DFT results

formula, space group, system, theory, result
TiLa2MgO6, #12, "Mg_{La}^0, 30-atom cell", DSH, calculated gap between filled and empty levels 3.915 eV; net spin moment of the cell 1 μB; largest spin moment on one atom 0.512 μB
In5GaN6, R3, -, WC, calculated gap between filled and empty levels 0.000 eV
thortveitite-type Y2Si2O7, -, "Cd_{Si}, 1 in 6", GW (G₀W₀@HSE06), calculated gap between filled and empty levels 3.242 eV
UCs2O2Cl4, #12, "N_{O}, 12.5% N", DD-r²SCANH, calculated gap between filled and empty levels 4.247 eV; net spin moment of the cell 1 μB; largest spin moment on one atom 0.528 μB